First-principles data

Within PBEsol, yttrium indium gallium nitride (YIn2GaN4) (P3m1, #156) is found to have a K0 of 135 GPa. AgCuAl4 (R-3m) was studied in PET-MAD-S 1.6 (machine-learned potential), where its K0 equals 98 GPa. Ba1 O6 Pd1 S2 (C2/c, #15) was studied in PBEsol, where its K0 equals 39 GPa. Within PBEsol, As1 Bi3 Se4 Zr4 (Cm, #8) is found to have a K0 of 83 GPa. mercury zinc selenide (Hg3ZnSe4) (I-42m, #121) was studied in SevenNet-0 (machine-learned potential), where its K0 equals 44 GPa. iridium silicide (Ir2Si3) (P63/mmc, #194) was studied in PET-OMat-S (machine-learned potential), where its K0 equals 187 GPa. the Mo-Pt-Ni compound MoPt2Ni (P4/mmm, #123) was studied in PBEsol, where its K0 equals 268 GPa. Within PBEsol, the Ti-Cu-Zn-Al compound TiCu4ZnAl2 (P4/mmm, #123) is found to have a K0 of 138 GPa. the Ta-W compound TaW3 (Immm, #71) was studied in PET-OMAD-S (machine-learned potential), where its K0 equals 264 GPa. Within PET-OMAD-S (machine-learned potential), the Mn-Fe compound MnFe (P-6m2, #187) is found to have a K0 of 279 GPa. strontium lanthanum cobalt nitride (SrLaCo2N2) (P-4m2, #115) was studied in PBEsol, where its K0 equals 127 GPa. the Ti-Pd-Zn compound TiPd2Zn3 (P4mm, #99) was studied in PBEsol, where its K0 equals 142 GPa. PbSr3S4 (P4/mmm) was studied in SevenNet-l3i5 (machine-learned potential), where its K0 equals 50 GPa. Within rigid-ion Morse (force field), Mg1 O6 Sn1 Ti1 Zn1 (R3, #146) is found to have a K0 of 153 GPa. Within SevenNet-0 (machine-learned potential), rubidium potassium oxide (RbKO) (F-43m, #216) is found to have a K0 of 26 GPa. the Nb-Sn-Ir compound Nb6SnIr (Pm-3, #200) was studied in LDA, where its K0 equals 214 GPa. Within PBEsol, sodium bismuth selenide (Na3BiSe4) (Cmmm, #65) is found to have a K0 of 30 GPa. Within rev-vdW-DF2, ZrPdIn2 (P4/mmm) is found to have a K0 of 109 GPa. the Nb-Ni-Al compound NbNi2Al3 (P4/mmm, #123) was studied in PBEsol, where its K0 equals 166 GPa. Ga2 Ge1 Mg1 N4 (I-4, #82) was studied in PET-MAD-S 1.6 (machine-learned potential), where its K0 equals 175 GPa. Within SevenNet-l3i5 (machine-learned potential), Au1 Ge1 Li1 S2 Se2 Sr1 (P1, #1) is found to have a K0 of 25 GPa. Within PET-OMat-S (machine-learned potential), lanthanum mercury silicide (LaHgSi) (P63/mmc, #194) is found to have a K0 of 72 GPa. B3 C1 Hf4 (P4/mmm, #123) was studied in MACE-MPA-0 (machine-learned potential), where its K0 equals 195 GPa. Pd3PtAg2S6 (P-3m1) was studied in PBEsol, where its K0 equals 73 GPa. the Ca-Sc-Li-Ga compound CaScLi2Ga2 (P-3m1, #164) was studied in HISS, where its K0 equals 42 GPa. Within MACE-MPA-0 (machine-learned potential), the Ta-Fe-Rh compound TaFeRh2 (P4/mmm, #123) is found to have a K0 of 241 GPa. Within HSE06, barium gold phosphide (BaAu2P4) (I4/mmm, #139) is found to have a K0 of 83 GPa. Within PBEsol, the Ag-Sc-Zr compound AgScZr2 (P4mm, #99) is found to have a K0 of 91 GPa. Within rVV10, Hf1 S3 Se1 Sn1 (Pm, #6) is found to have a K0 of 35 GPa. Within PET-OMAD-S (machine-learned potential), KTe (Pbam) is found to have a K0 of 17 GPa. nickel palladium silicide (Ni2PdSi2) (P4/mbm, #127) was studied in SevenNet-0 (machine-learned potential), where its K0 equals 182 GPa. Al1 As1 Ga3 P3 (Pm, #6) was studied in PBEsol, where its K0 equals 81 GPa.